Calculated properties

the aqueous conversion of [Cd(C2H3O2)(H2O)6]⁺ (pentagonal bipyramidal, singlet, ligand bound by 1 carboxyl O) to [Cd(C2H3O2)(H2O)4]⁺ (octahedral, singlet, ligand bound by 2 carboxyl O), balanced by liquid water; ligand, in any protonation state: acetate by LC-ωPBE-D3(BJ)/SMD//B3LYP-D4 with no outer waters (remark: not checked against measurements) → standard Gibbs free energy change at 25 °C -27.4 kJ/mol
gas-phase dissociative ionization e⁻ + AlMe(OMe)2 → Al(OMe)2⁺ + CH3 + 2 e⁻ by B2GP-PLYP-D3(BJ)//ωB97X-D3(BJ) (remark: not checked against measurements) → 0 K thermochemical threshold energy 10.26 eV
regular Zn–O bond near the interface between amorphous In3GaZn2O8 and amorphous HfO2 on top of it, 0.4 Å into the amorphous HfO2 from interface 2, total charge 0, reaction: Zn-O + H2 → Zn-H + H-O by DFT-HSE06 (remark: one path at one site in one model; the bonds that change differ from those named; not checked against measurements) → forward activation energy 0.92 eV, backward barrier 0.90 eV, reaction energy 0.02 eV
hydroxylated monoclinic HfO2(-111) with terminal and bridging OH densities of 2.3 and 2.3 nm⁻² respectively, band of the antisymmetric Hf-O stretch of O bonded to three Hf (mixed with the skeletal bend at Hf bonded to Cl and six O; one mode per cell) at the reacting site before the step O-HfCl3* + H2O → O-HfCl2(OH)* + HCl (earlier: HfCl4 binds at O-H and loses Cl as HCl), 1.3 nm² cell by rev-vdW-DF2 (remark: not checked against measurements) → IR intensity per cell from the dynamic dipole normal to the surface 82 km/mol
amorphous-phase InGaZnO4, O atom (bonded to 2 In and 1 Ga; 2.54 Å from the defect) at interstitial H (charge +1; as a hydroxyl; nearest metals In at 2.6 Å, In at 2.7 Å, Ga at 3.0 Å, Ga at 3.0 Å and Zn at 3.4 Å) by LAK on r2SCAN geometries (remark: such values missed their lab check; a learned potential made the glass) → nuclear quadrupole coupling constant C_Q of ¹⁷O 4.00 MHz
amorphous indium gallium zinc oxide with an atomic ratio of In:Ga:Zn = 1:1:2, Zn atom (bonded to 4 O at 1.93 to 2.11 Å), defect-free, quenched sample 1 by HSE06 on r2SCAN geometries (remark: such values missed their lab check; a learned potential made the glass) → ⁶⁷Zn quadrupole coupling C_Q (eQV_zz/h) 32.1 MHz
Σ5 (310)[001] symmetric tilt grain boundary in fcc Cu, pulled along its normal at 0 K with the lateral lattice held, 40-site bicrystal 3.6 Å across at its narrowest with boundaries 12 Å apart, 450 eV cutoff by RPBE (remark: not checked against measurements; usually a few % past an instability) → σ_ideal (peak normal tensile stress) 12.7 GPa
gas-phase dissociative ionization e⁻ + nPrCHO → CH2CH2CHO⁺ (much stretched) + CH3 + 2 e⁻, parent molecule: butanal by B2GP-PLYP-D3(BJ)//ωB97X-D3(BJ) (remark: this method's mean absolute error is over its lab check's limit; DFT may falsely share the charge between the ion's pieces) → 0 K thermochemical threshold energy 11.74 eV
H atom transfer from adsorbed CH3CH2CH3 to the Si-terminated Mo3Si(110) surface, leaving CH3CH2CH2* by harmonic transition-state theory on RPBE//rev-vdW-DF2 (remark: the barrier may be too low, as DFT didn't follow the whole path; the reactant is unbound in this method, so this means little) → lg(k_fwd/s⁻¹) at 200 °C -1.8, lg(k_fwd/s⁻¹) at 300 °C 0.5, lg(k_fwd/s⁻¹) at 400 °C 2.1
P21/c-phase ZrO2 with 6.25% of the cation sites taken by Gd and 3.12% of the anion sites taken by F, stress-free, one quasi-random Zr30Gd2O62F2 cell by r2SCAN+rVV10 (remark: not checked against measurements) → shortest pseudocubic lattice parameter 5.160 Å, intermediate pseudo-cubic cell parameter 5.244 Å, longest pseudocubic axis 5.321 Å
clean β2(2×4) reconstruction of GaAs(001), reaction Ga(C2H5)3(g) → Ga(C2H5)2* + C2H5* (dissociative adsorption; Ga(C2H5)2 goes to the As atom and C2H5 to the Ga atom) at a threefold atom at the trench's edge and the dimer atom that it bears (bare Ga and bare As), 2.55 nm² cell by rev-vdW-DF2//r2SCAN+rVV10 (remark: not checked against measurements) → E_ads before reaction (negative = bound) -0.83 eV, reaction energy relative to the separated reactants -1.43 eV
interstitial H in amorphous In-Zn oxide (In:Zn = 1:1), 162-atom sample no. 4 by HISS (remark: a learned potential made the glass; not checked against measurements; corrected for the glass's own relaxation) → (+1/-1) transition level below the conduction band minimum (most stable site for each charge state, hydride only for charge -1) -0.76 eV, +1/-1 transition level depth below the conduction band edge, from the global-minimum site of each charge state -0.35 eV
gaseous Mo(CO)5(PH3)⁺, doublet, cation of: pentacarbonyl(phosphine)molybdenum by ωB97X-D3(BJ) → Hirshfeld charge on Mo 0.27 e, lowest Hirshfeld charge on any carbonyl ligand 0.08 e, maximum Hirshfeld ligand charge q_max(CO) 0.10 e, q_Hirshfeld(PH3) 0.32 e, unpaired spin population on molybdenum from Hirshfeld analysis 0.69, min. Hirshfeld spin on one CO ligand 0.04
RuO4* on O-precovered Ru(0001), 5.9 O nm⁻², 1.02 nm² cell by RPBE//rev-vdW-DF2 (remark: the same calculation in rev-vdW-DF2 missed its lab check on clean surfaces; a bond is so stretched that an adsorbate may be little more than its pieces; an adsorbed state may be short-lived; a ligand has nearly left the adsorbed molecule; it may split as it lands) → change in E_ads with respect to the pristine surface (positive = less strongly bound) 1.38 eV
elemental silicon (Si) (space group Fd-3m), ordered alloy with Ge substituting for 1 of 16 Si atoms, neutral Si15Ge cell of symmetry F-43m by DFT-PBEsol → average lattice parameter a referred to the host unit cell 5.448 Å
gas-phase reaction PH2(NH2) → PH + NH3 by PBE0-D3(BJ) → imaginary frequency of the transition state (absolute value) 1585 cm-1, interatomic distance between phosphorus and hydrogen in the transition state, for the bond that breaks 1.591 Å, interatomic distance between phosphorus and nitrogen in the transition state, for the bond that breaks 1.923 Å, N···H separation in the TS structure for the nascent bond 1.276 Å